DFT results

Within optPBE-vdW, orthorhombic BiLaMgBaO5 [Imm2] (remark: doubtful: the cell and its end members may not have kept one structure) is found to have an energy of mixing from BaMgLa2O5 and BaMgBi2O5 in the Immm structure of -8.572 meV/atom.